First-principles data

r2SCAN+U+rVV10 fit to orders, mean field run on tetragonal K₂NiMnCl₆ in P4/mmm, tetragonal finished: T_N^MF (total-energy mapping) = 403 K
r2SCAN+U fit to orders run on monoclinic CoF₃ in C2/c, monoclinic, transition: Néel finished: T_N^MF (total-energy mapping) = 523 K, Weiss temperature θ from a fit to spin-configuration energies = -565 K, magnon bandwidth from energy mapping = 69 meV, spin-wave speed c from a spin model fitted to the energies of magnetic orderings = 22.7 km/s